Computed values

PBEsol predicts that the (010) surface of Mg3In2Ga (space group Cmmm) (13.6 Å film) has a specific surface energy of 0.69 J m⁻².
PBEsol gives the (100) face of tetragonal Rb2NaMnF6 (rubidium sodium manganese fluoride) (space group I4/mmm, no. 139) (8.8 Å thick film) a specific surface energy of 0.38 J m⁻².
vdW-DF3-opt1 predicts that the (001) face of monoclinic Ti2V3C4 (titanium vanadium carbide) (space group C2/m, no. 12) (6.3 Å thick film) (remark: doubtful: it includes the strain energy of another functional's geometry) has a specific surface energy of 2.55 J m⁻².
MS-PBEl predicts that the (100) face of orthorhombic ScTiN (scandium titanium nitride) (space group Pnma, no. 62) (10.6 Å thick film) (remark: doubtful: it includes the strain energy of another functional's geometry) has a specific surface energy of 1.65 J m⁻².
MACE-MPA-0 (machine-learned potential) predicts that hexagonal ordered Cr2In0.5Al0.5C(11-20) surface (space group P-6m2, no. 187) (5.7 Å thick film) has a specific surface energy of 2.06 J m⁻².
PET-OMat-S (machine-learned potential) gives the (001) surface of HfB (space group Cmcm) (11.2 Å film) a specific surface energy of 2.63 J m⁻².
HSE06 predicts that the (001) surface of SrPd2Sb (space group Pnma) (9.5 Å film) (remark: doubtful: it includes the strain energy of another functional's geometry) has a specific surface energy of 1.00 J m⁻².
HISS+SOC gives tetragonal Ru-Rh-Pt compound RuRh2Pt(100) surface (space group I4/mmm, no. 139) (5.7 Å thick film) (remark: doubtful: it includes the strain energy of another functional's geometry) a specific surface energy of 2.88 J m⁻².
r²SCAN gives the (10-11) surface of BaZn2Bi2 (space group P-3m1) (7.2 Å film) a specific surface energy of 0.25 J m⁻².
PBEsol predicts that the (110) surface of Ra2CaWO6 (space group Fm-3m) (9.0 Å film) (remark: doubtful: the cell isn't fully relaxed) has a specific surface energy of 1.02 J m⁻².
HISS+SOC predicts that the (11-20) face of rhombohedral SrSn2As2 (strontium tin arsenide) (space group R-3m, no. 166) (8.4 Å thick film) (remark: doubtful: it includes the strain energy of another functional's geometry) has a specific surface energy of 0.54 J m⁻².
PBEsol predicts that orthorhombic Cs2 Ni1 Po2(010) surface (space group Immm, no. 71) (8.4 Å thick film) has a specific surface energy of 0.28 J m⁻².
PBEsol gives monoclinic Ge1 Te2 Y3(010) surface (space group C2/m, no. 12) (19.0 Å thick film) a specific surface energy of 1.40 J m⁻².
r2SCAN+D3(BJ)-ATM gives the (001) face of orthorhombic CuPdBiSe3 (copper palladium bismuth selenide) (space group P2_12_12_1, no. 19) (6.7 Å thick film) a specific surface energy of 0.39 J m⁻².
r²SCAN gives orthorhombic Sr-In compound SrIn5(100) surface (space group Cmmm, no. 65) (7.0 Å thick film) a specific surface energy of 0.50 J m⁻².
PET-OMat-S (machine-learned potential) gives the (010) face of monoclinic AgInZrTe3 (silver indium zirconium telluride) (space group P2_1/m, no. 11) (6.1 Å thick film) a specific surface energy of 0.34 J m⁻².